- tetragonal titanium trialuminide in I4/mmm: r2SCAN rigidity modulus 97 GPa, Young's modulus (Y) 227 GPa [experimental value: TiAl3 (tI8, I4/mmm): shear modulus 93 GPa (polycrystal, average of single-crystal constants), Young's modulus 215.7 GPa (polycrystal, average of single-crystal constants)]
- Mg2PdSn in F-43m: r2SCAN magnetization M 0.00 Bohr magnetons per atom
- orthorhombic Y2RhGe in Amm2: r2SCAN atomic volume 22.2 Å^3/atom
- V3Re in Fm-3m: r2SCAN root mean square Fermi velocity 5.14 10⁵ m/s, a-axis plasma frequency 7.11 eV, ω_p (E ∥ b) 7.11 eV, c-axis plasma energy ħω_p 7.11 eV